First-principles data

r2SCAN gives Y incorporated on the La sublattice in Al<sub>3</sub>Ir<sub>2</sub>La [P6/mmm] (1 in 6) a substitutional energy of -0.4 eV. r2SCAN gives Cr incorporated on the vanadium sublattice in MoV<sub>4</sub>Zr [F-43m] (1 in 16) a substitutional energy of 0.0 eV. mBEEF predicts that La incorporated on the Ba sublattice in Zn<sub>4</sub>Mg<sub>4</sub>Ba<sub>3</sub> [I-42m] (1 in 9) (remark: doubtful: it includes the strain energy of another functional's geometry) has a substitutional energy of -0.1 eV. HSE06 gives As incorporated on the Ge sublattice (site 2 of 2) in ordered Sn<sub>0.125</sub>Ge<sub>0.25</sub>Si<sub>0.625</sub> [Pmm2] (1 in 8) (remark: doubtful: it includes the strain energy of another functional's geometry) a substitutional energy of 0.7 eV. r2SCAN gives Ba incorporated on the Sr sublattice (site 3 of 3) in ordered Sr<sub>0.75</sub>Ca<sub>0.25</sub>FeO<sub>3</sub> [Amm2] (1 in 6) (remark: doubtful: it includes the strain energy of another functional's geometry) a substitutional energy of 0.6 eV. PBEsol gives Ba substituting for Sr in SrIn2SnO6 [R3] (1 in 4) a substitutional energy of 0.5 eV. PBEsol predicts that Hf incorporated on the Ti sublattice (8-fold site) in Co<sub>5</sub>Ti<sub>3</sub> [Cmmm] (1 in 12) has a substitutional energy of 0.6 eV. HSE06 gives Cr incorporated on the Al sublattice in NiAs-type aluminum phosphide (1 in 18) a substitutional energy of -0.2 eV. SOGGA gives P incorporated on the Ge sublattice (site 1 of 3) in Ni<sub>2</sub>Pt<sub>3</sub>Ti<sub>5</sub>Ge<sub>5</sub> [C2] (1 in 10) (remark: doubtful: it includes the strain energy of another functional's geometry) a substitutional energy of 0.1 eV. PBEsol predicts that Cu incorporated on the Mg sublattice in Zn<sub>2</sub>MgS<sub>2</sub>Te [Imm2] (1 in 5) has a substitutional energy of 1.9 eV. r2SCAN-L gives Sb incorporated on the Bi sublattice in BiIn<sub>2</sub>Pt<sub>9</sub> [P4/mmm] (1 in 4) (remark: doubtful: it includes the strain energy of another functional's geometry) a substitutional energy of -0.5 eV. HSE06 predicts that Cu incorporated on the Ir sublattice (next to 12 Ir) in Ir<sub>3</sub>Ru [P-6m2] (1 in 27) (remark: doubtful: it includes the strain energy of another functional's geometry) has a substitutional energy of 0.3 eV. mBEEF predicts that Ag incorporated on the Ti sublattice in titanium dioxide-II (1 in 8) (remark: doubtful: it includes the strain energy of another functional's geometry) has a substitutional energy of 11.3 eV. HSE06 gives F incorporated on the O sublattice (site 1 of 4) in ZrPbSc<sub>2</sub>O<sub>6</sub> [Pmn2<sub>1</sub>] (1 in 24) a substitutional energy of 1.1 eV. MACE-MPA-0+D3(BJ) (machine-learned potential) gives S incorporated on the O sublattice (4-fold site) in Al<sub>2</sub>K<sub>2</sub>O<sub>3</sub>F<sub>2</sub> [C2/m] (1 in 12) a substitutional energy of 3.2 eV. OFR2 predicts that Lu incorporated on the Sc sublattice in Ti<sub>3</sub>Sc [P6<sub>3</sub>/mmc] (1 in 6) (remark: doubtful: it includes the strain energy of another functional's geometry) has a substitutional energy of 0.3 eV. HSE06 gives Na incorporated on the Ti sublattice in gamma-titanium aluminide (1 in 16) a substitutional energy of 2.3 eV. PBEsol gives Pb incorporated on the Sn sublattice in Sn<sub>2</sub>Ag [I4/mmm] (1 in 18) (remark: doubtful: it relaxed to a cell whose proportions differ from the given one's by over 8%) a substitutional energy of 0.1 eV. MACE-MPA-0 (machine-learned potential) gives W incorporated on the Pt sublattice in Pt<sub>3</sub>V [Pm-3m] (1 in 24) a substitutional energy of 0.1 eV. HSE06 predicts that Cd incorporated on the Ag sublattice in AgAuZr<sub>2</sub> [I4/mmm] (1 in 8) has a substitutional energy of -0.2 eV. SCAN predicts that Ge incorporated on the Si sublattice (site 2 of 5) in ordered Sn<sub>0.2</sub>Si<sub>0.8</sub> [Cm] (1 in 24) (remark: doubtful: it includes the strain energy of another functional's geometry) has a substitutional energy of 0.0 eV. HSE06+D3(BJ) predicts that N substituting for S (site 6 of 8) in Mo2VReS8 [Cm] (1 in 16) has a substitutional energy of 1.2 eV. r2SCAN+SOC predicts that Ga incorporated on the In sublattice (next to 4 Au and 2 Ni) in In<sub>4</sub>Au<sub>5</sub>Ni [P-1] (1 in 12) (remark: doubtful: it includes the strain energy of another functional's geometry) has a substitutional energy of 0.2 eV. MACE-MPA-0 (machine-learned potential) predicts that Ag incorporated on the In sublattice (6-fold site) in InSr<sub>2</sub> [P31m] (1 in 9) (remark: doubtful: it relaxed to a cell whose proportions differ from the given one's by over 8%) has a substitutional energy of 0.3 eV.